Simulation summary

r2SCAN+rVV10 run on amorphous-phase As2Se3, reaction As-As + H2 → As-H + H-As of one molecule with one As-As bond, at one 2.54 Å bond picked for a low product, with the attacked As bonded to 2 Se and 1 As, and the leaving As to 2 Se and 1 As at angles of 84° and 114° to the bond (remark: not checked against measurements; a learned potential made the glass) finished: pre-reaction complex (PRC) formation energy from the free gas molecule and the empty glass host = 0.07 eV
DFT (r2SCAN) run on amorphous oxide of In and Ga in the atomic ratio 2:1, O atom (bonded to 2 In and 1 Ga; 2.54 Å from the defect) at an O vacancy holding one H (charge +1; as H on metal; the missing O was bonded to 1 In and 2 Ga; nearest metals In at 1.6 Å, Ga at 1.9 Å, Ga at 3.2 Å, In at 3.2 Å and Ga at 3.3 Å) (remark: such values missed their lab check; a learned potential made the glass; includes a lasting rearrangement of the glass) finished: ¹⁷O NMR quadrupolar coupling parameter C_Q = 5.50 MHz, EFG asymmetry parameter η = 0.40
r2SCAN+rVV10 run on amorphous SiO2 (OH/Si = 1/6, modeled as Si36O75H6), reaction Si-OH + HBr → Si-Br + H2O of one molecule with one Si-OH bond, one bond selected for low product energy, r = 1.62 Å, CN(attacked Si) = 4 O, CN(leaving O) = 1 H + 1 Si, angle at the leaving atom 118° (remark: this method missed its lab check on reaction energies; the glass is a bond-switching model) finished: Gibbs energy of reaction Δ_rG (25 °C, by-product as a free gas, all partial pressures 1 bar) = 0.24 eV, Gibbs energy of reaction Δ_rG (400 °C, by-product as a free gas, all partial pressures 1 bar) = 0.22 eV, Gibbs energy of reaction Δ_rG (900 °C, by-product as a free gas, all partial pressures 1 bar) = 0.20 eV
r2SCAN+rVV10//rev-vdW-DF2 run on RuCl4 adsorbed on Ru(0001) with an Al precoverage of 13.8 nm⁻², slab area 1.02 × 10⁻¹⁴ cm² per cell (remark: the same calculation in rev-vdW-DF2 missed its lab check on clean surfaces; it may split as it lands; may be bound too weakly, as this method favours another spin) finished: weakening of adsorption relative to the clean surface (positive if weaker) = 0.50 eV
HSE06 on r2SCAN geometries run on AlN (space group P63mc), Ni on Al's site at the threading mixed (a+c) dislocation, Burgers vector 1/3⟨11-23⟩, line along [0001], glide plane (1-100), lowest core structure found, one defect per 10.0 Å of line (remark: the same calculation in r2SCAN missed its lab check in Si; may not be converged with the cell's size) finished: binding energy to the dislocation in charge state -1 (positive = attractive) = 1.69 eV, binding energy to the dislocation in charge state 0 (positive = attractive) = 1.77 eV, binding energy to the dislocation in charge state -2 (positive = attractive) = 2.94 eV
PBE0-D3(BJ)//ωB97X-D3(BJ) run on gas-phase insertion pathway from SiCl(CH3)3 + SiHCl to CH3SiHClSiCl(CH3)CH3 finished: ΔH_rxn at 298 K = -203.3 kJ mol⁻¹
DFT (r2SCAN) run on amorphous indium gallium zinc oxide with an atomic ratio of In:Ga:Zn = 1:1:4, Ga atom (neighbours O at 1.81, 1.82, 1.85 and 1.87 Å; nearest metal Zn at 3.10 Å), quenched sample no. 6, free of defects (remark: not checked against measurements; a learned potential made the glass) finished: ΔE_B(Ga 1s, initial state) with respect to the pristine-film Ga average = -0.41 eV
DFT (PBEsol) run on amorphous InGaZnO4 with 6.9 OH/nm², band of the W-F stretch of F bonded to W (mixed with the W-O stretch of OH bonded to Ga and W; skeletal bend at W bonded to five F and two O; the 3rd highest in wavenumber of 3 such; one mode per cell) at the reacting site before the step O-WF5* + H2O → O-WF4(OH)* + HF (earlier: WF6 binds at O-H and loses F as HF), computational cell 1.2 nm² in area (remark: not checked against measurements; one small patch, and a learned potential made the glass) finished: IR intensity per cell with the field normal to the surface = 1.1 km/mol